Computed values

a-In-Zn-O (cation ratio In:Zn = 5:1), In atom (neighbours O at 2.13, 2.17, 2.19, 2.20 and 2.37 Å; H at 1.91 Å; nearest metal Zn at 2.75 Å; 1.91 Å from the defect) at interstitial H (charge -1; as H on metal; nearest metals In at 1.9 Å, In at 1.9 Å, In at 3.2 Å, In at 3.2 Å and In at 3.5 Å) by r2SCAN ΔSCF (remark: not checked against measurements; a learned potential made the glass; usually not the lowest form at this charge; includes a lasting rearrangement of the glass; without the cell's charged background, about 0.2 eV higher per unit of positive charge) => ΔE_B(In 3d) with respect to the pristine-film In average 0.06 eV
reaction Rh(acac)(cod)* → Rh(acac)* + cod* on Rh(211) precovered with 7.3 CO per nm², 1.78 nm² cell, acac: acetylacetonate, cod: 1,5-cyclooctadiene by rev-vdW-DF2 (remark: this method missed its lab check on clean surfaces' barriers; the clean surface was searched harder than the layer; DFT didn't follow the whole path; it binds differently on the clean surface) => difference in gas-referenced transition-state energy between the covered and clean surfaces (covered − clean) 3.70 eV
the (21-31) twin boundary in hcp Ti by DFT-r2SCAN (remark: not checked against measurements; r2SCAN puts another bulk phase lower; may depend on the cell's size; the boundary is a wide layer) => reversible work of separation into plain, relaxed crystal faces 3.42 J/m^2
monoclinic ZrO2 (P21/c), Sr on Zr's site next to a vacancy of O, charge +1, spin 1/2, on the O site with 3 Zr at a mean 2.09 Å, about C1 symmetry, nucleus: Zr with 7 O at 2.03 to 2.26 Å, 2.17 Å from the atom with the most spin by PBEsol on HSE06 geometries (remark: this charge is never the stable one; the isotropic part lacks core polarization) => ⁹¹Zr anisotropic hyperfine coupling constant b (A∥ = a + 2b) -2.76 MHz
layered hexagonal (held flat) AlN with Be on 8.33% of the cation sites and Zr on 8.33% of the cation sites, stress-free, one quasi-random Al40Be4Zr4N48 cell by DFT-r2SCAN (remark: not checked against measurements) => total energy difference with respect to the wurtzite phase 187.5 meV per formula unit
reaction of Al(C2H5)F2 with HF to form AlF3 and C2H6 in the gas phase by PW6B95-D3(BJ)//ωB97X-D3(BJ) => enthalpy of reaction at 298 K -169.9 kJ/mol
net reaction W(CH3)6(gas) + 3 HCHO(gas) → W(solid) + 3 CO(gas) + 6 CH4(gas) by r2SCAN+rVV10//rev-vdW-DF2 (remark: this method missed its lab check, putting depositions too far uphill) => E_elec(products) − E_elec(reactants) -6.12 eV, ΔG at 200 °C with each gas at 1 bar -9.26 eV, ΔG at 300 °C with each gas at 1 bar -9.89 eV, ΔG at 400 °C with each gas at 1 bar -10.51 eV
bare Ni(111), ordered monolayer of the alcohol C4H10O (R-OH → RO* + ½ H2, R = butyl), 5.5 molecules per nm², 2 per cell by optB88-vdW on rev-vdW-DF2 geometries (remark: this kind of calculation missed its lab check; such changes were mostly too negative; noisy by about 0.05 eV) => overlayer-induced change in work function ΔW -2.19 eV
β-Si3N4(0001) termination carrying 6.0 OH + 6.0 NH per nm², F atom (bonded to Mo; accepting 2 H bonds from N) of intact adsorbed MoF6, coverage = 0.67/nm2 by HSE06 ΔSCF on r2SCAN+rVV10 geometries (remark: not checked against measurements; the surface is metastable, as it has a lower form; a bond of the surface opens; less sure, as electrons probably drifted into a level that the hole pulls down) => ΔBE(F 1s) vs. F bonded to Mo in MoF6(g) -3.54 eV
F-43m ZnTe containing 2.8×10²⁰ cm⁻³ of P_Te defects (1.56% of Te sites), periodic dopant array, charge state q = 0, cell fixed to the undoped r2SCAN+rVV10 lattice, no SOC by LAK on r2SCAN geometries (remark: not checked against measurements) => free holes per dopant 1
a-In-Ga-O (cation ratio In:Ga = 1:1), O atom (bonded to 3 In; 2.64 Å from the defect) at an O vacancy holding one H (charge -1; as H on metal; the missing O was bonded to 4 In; nearest metals In at 2.0 Å, In at 2.1 Å, In at 2.3 Å, In at 2.4 Å and In at 3.8 Å) by LAK on r2SCAN geometries (remark: such values missed their lab check; a learned potential made the glass; it may ionize in a larger cell; metals trap two of the electrons, and in HSE06 such forms are almost never as stable as charge +1) => ¹⁷O NMR quadrupolar coupling parameter C_Q 2.68 MHz
Al4Sb3As (P-43m, cubic), Nb_Al, ordered phase of the alloy by r2SCAN+rVV10 with HSE06 band edges (remark: spin-orbit coupling matters here, and is left out; less sure for a partly filled d or f shell) => (+/0) level relative to the valence band maximum 0.33 eV, (+/0) level's depth below the conduction band minimum 1.09 eV